Computed values

With RPBE//r2SCAN+rVV10, we obtain for the reaction Si-H* + SiH3(NiPr2) → Si-SiH3* + HNiPr2 (ligand exchange on a hydrogen-ended surface) on H-capped Si(110) surface, one H per top-layer Si atom (1.25 nm² cell) (remark: not checked against measurements) an activation barrier (from the adsorbed state) of 1.41 eV, a transition-state energy (relative to the separated reactants) of 1.70 eV, a reverse barrier (from the adsorbed products) of 1.27 eV and an overall barrier (largest rise from any state to a later one, desorption included) of 1.70 eV.
Calculations on the etch step *YF3 + *O + HF(g) + HF(g) → *YF3-F + *O-H + HF(g) (HF splitting its H-F bond over YF3 and O, with a second HF as the proton's relay) on fluorinated Ia-3 Y2O3(111) carrying 9.3 F per square nanometre (1.94 nm² cell) with HSE06-D3(BJ)//r2SCAN+rVV10 (remark: not checked against measurements; the surface has many forms, and lower ones may exist) yield an activation barrier (from the adsorbed state) of 0.98 eV, a transition-state energy (relative to the separated reactants) of -0.36 eV and a reverse barrier (from the adsorbed products) of 0.58 eV.